Computed values

| Formula | Space group | Case | Theory | Remark | Result |
|---|---|---|---|---|---|
| NbMo intermetallic | Cmmm, no. 65 | [010]–[100] shear strain: +2.25% | TPSS | - | density of states N(E) averaged over approximately EF ± 0.2 eV 0.639 states/eV per atom; average band velocity magnitude at EF 7.437 10⁵ m/s |
| HfS2 | P63mc | - | PBE+D3(BJ) | - | G_VRH 24.66 GPa; polycrystalline Young's modulus (Hill) 61.52 GPa; energy difference ΔE with respect to the octahedral 1T phase 5.67 meV/atom; Poisson's ratio (Voigt–Reuss–Hill average) 0.247 |
| Zn2SeTe | P2 | +2.4% biaxial strain in the (100) plane | DFT-PBEsol | - | E_strain 8.536 meV/atom; average in-plane stress (tensile positive) 2.442 GPa |
| BaSrTe2O6 | Pm | +3% biaxial strain in the (001) plane, other dimensions held | DFT (LDA) | doubtful | E_strain 11.85 meV/atom |